At the r2SCAN level, MgSc2Au4In in R-3m shows a DOS within ~0.4 eV of EF of 0.448 states/eV per atom.

According to PBEsol, nickel substituting for palladium in RhPdAgIn in F-43m (substituted fraction x = 1/8) has a DOS within ~0.4 eV of EF of 0.374 states/eV per atom.

According to HSE06+D3(BJ), a neutral He interstitial in ZrIBr2 in Cmcm (32-atom cell) (remark: doubtful: the cells may differ in a second way, such as a distortion that only some of them made, so their differences needn't come from the stated change) has a DOS within ~0.4 eV of EF of 0.109 states/eV per atom.

According to HSE06, YScB4 in P6/mmm has a DOS within ~0.4 eV of EF of 0.238 states/eV per atom.

At the r2SCAN level, Si substituting for Al in Sr2FeAlO6 in P4/mmm (1 in 4) (remark: doubtful) shows a DOS within ~0.4 eV of EF of 0.236 states/eV per atom, an electron spin polarization in an energy window around EF of -14.06 % and a M_tot per cell of 14.46 μ_B.

According to LDA, a cadmium substitutional in α-titanium in P6_3/mmc (substituted fraction x = 1/36) has a DOS within ~0.4 eV of EF of 1.346 states/eV per atom.

At the r²SCAN+SOC level, oxygen substituting for nitrogen (next to 6 Mo) in TiMoAlN in P-3m1 (substituted fraction x = 1/8) shows a DOS within ~0.4 eV of EF of 0.502 states/eV per atom.

According to r²SCAN+rVV10, WSnS4 in Pmmn has a DOS within ~0.4 eV of EF of 0.314 states/eV per atom.

At the r2SCAN level, nickel substituting for palladium (site 2 of 3) in Ba2Pd4SnSb3 in C222 (substituted fraction x = 1/12) shows a DOS within ~0.4 eV of EF of 0.508 states/eV per atom.

At the AM05 level, copper substituting for aluminum in WAl12 in Im-3 (substituted fraction x = 1/48) shows a DOS within ~0.4 eV of EF of 0.382 states/eV per atom.

At the TASK level, neutral phosphorus on the molybdenum site in VMoP2 in P-3m1 (36-atom supercell) shows a DOS within ~0.4 eV of EF of 0.455 states/eV per atom.

At the optB88-vdW level, bismuth substituting for hafnium (next to 6 Se) in Hf2SnSe4Te2 in P3m1 (substituted fraction x = 1/8) shows a DOS within ~0.4 eV of EF of 0.294 states/eV per atom.

At the HSE06 level, nickel substituting for cobalt in Y2CoPtC in P4/mmm (substituted fraction x = 1/6) shows a DOS within ~0.4 eV of EF of 0.357 states/eV per atom.

At the r2SCAN level, BaSrZnAl in R3m shows a DOS within ~0.4 eV of EF of 0.892 states/eV per atom.

According to rMS-RPBEl, Ti3Sn in Pm-3m has a DOS within ~0.4 eV of EF of 1.393 states/eV per atom.

According to PBEsol, platinum substituting for copper (6-fold site) in CuFeSe2 (copper iron selenide) in P-42m (substituted fraction x = 1/8) has a DOS within ~0.4 eV of EF of 0.459 states/eV per atom, a M_tot per cell of 0.000 μ_B and a maximum site-projected spin moment of 2.768 μ_B.

At the r²SCAN-L level, silver substituting for magnesium in MgWPt2 in P4/mmm (substituted fraction x = 1/8) shows a DOS within ~0.4 eV of EF of 0.490 states/eV per atom.

At the PBEsol level, Fe substituting for Ni (site 1 of 2) in PtNi2Cu4 in R3m (25% Fe) shows a DOS within ~0.4 eV of EF of 0.760 states/eV per atom, an electron spin polarization in an energy window around EF of -8.37 %, a M_tot per cell of 2.545 μ_B and a maximum site-projected spin moment of 2.580 μ_B.

At the PBEsol level, Sr3TiFe2O9 in P-3m1 shows a DOS within ~0.4 eV of EF of 0.279 states/eV per atom, an electron spin polarization in an energy window around EF of -17.55 % and a maximum site-projected spin moment of 2.437 μ_B.

According to mBEEF, a neutral boron-site vacancy (4-fold site) in YTaCo4B4 in P4/mmm (40-atom supercell) has a DOS within ~0.4 eV of EF of 0.525 states/eV per atom.

At the OFR2 level, bismuth substituting for antimony (next to 2 Au and 3 Se) in AuSb3Se3 in P2_1/m (substituted fraction x = 1/12) shows a DOS within ~0.4 eV of EF of 0.359 states/eV per atom.

At the r2SCAN level, TiV14W12 in I4/mmm shows a DOS within ~0.4 eV of EF of 1.040 states/eV per atom.

According to AM05+SOC, nickel substituting for aluminum in D0c Pt3Al (25% Ni doping) has a DOS within ~0.4 eV of EF of 0.923 states/eV per atom, a M_tot per cell of 1.163 μ_B, a maximum site-projected spin moment of 0.645 μ_B and a largest orbital moment magnitude on any atom of 0.039 μ_B.

According to r²SCAN-L, Ta4WRu3 in I4/mmm has a DOS within ~0.4 eV of EF of 0.875 states/eV per atom.